Within r2SCAN, monoclinic AlScCuSe₂Te₂ (space group #5) is found to have a density of electronic states g(E) within roughly 0.2 eV on either side of the Fermi level of 0.220 states/eV per atom. tetragonal FeTa₇ (space group #139) was studied in PET-OMat-S (machine-learned potential), where its elastic modulus C44 equals 45.18 GPa, its VRH Poisson's ratio equals 0.386, its speed of sound (longitudinal, polycrystalline) equals 4.023 km s⁻¹, its aggregate shear-wave velocity VS equals 1.736 km s⁻¹ and its Debye characteristic temperature from elastic data equals 225.9 K. Within HSE06+D3(BJ), rhombohedral C₅N₄ (space group #161) is found to have a computed minimum direct energy gap of 7.561 eV. monoclinic C₂HgN₂Te₂ (space group #12) was studied in r2SCAN+D4, where its formation enthalpy equals 0.44 eV atom⁻¹. Within OFR2, trigonal WLi₂F₆ (space group #163) (remark: doubtful: it includes the strain energy of another functional's geometry) is found to have a formation enthalpy of -2.48 eV atom⁻¹. Within B3PW91, trigonal ordered Mg₀.₅Cd₀.₅S (space group #156) (-1% biaxial strain in the (10-10) plane) is found to have a computed bandgap of 3.36 eV. Within HSE06, trigonal Mg₃N₂ (trimagnesium dinitride) (space group #164) is found to have a mean atomic volume of 11.4 A^3/atom. ZrNiAs (space group Cmcm) (+0.8% biaxial strain in the (001) plane) was studied in LDA, where its density of electronic states g(E) within roughly 0.2 eV on either side of the Fermi level equals 0.830 states/eV per atom. Within r2SCAN, rhombohedral Pd₃Si₄ (space group #166) is found to have a mean atomic volume of 15.8 A^3/atom. Within HSE06, RuTe5 (space group Cmmm) (remark: doubtful) is found to have a density of electronic states g(E) within roughly 0.2 eV on either side of the Fermi level of 0.369 states/eV per atom. Within PET-OMat-S (machine-learned potential), Nb3Co8Ag (space group P3m1) (at 12 GPa) is found to have a mean atomic volume of 12.0 A^3/atom. In2TiBr2I4 (space group C2/m) (on the lattice of In2ZrBr2I4) was studied in HSE06, where its computed minimum direct energy gap equals 1.766 eV.